Computed values

## a-InGaZnO4 (cooling rate 270 K/ps), O atom (bonded to 1 In, 1 Ga and 1 Zn; to 2 In, 1 Ga and 1 Zn without the defect; 1.81 Å from the defect) at interstitial H (charge -1; as a hydroxyl; nearest metals Ga at 2.4 Å, In at 2.5 Å, Zn at 2.5 Å, In at 2.8 Å and In at 2.8 Å)
LAK on r2SCAN geometries results
remark: such values missed their lab check; a learned potential made the glass; metals trap two of the electrons, and in HSE06 such forms are almost never as stable as charge +1; includes a lasting rearrangement of the glass
¹⁷O QCC (C_Q): 4.01 MHz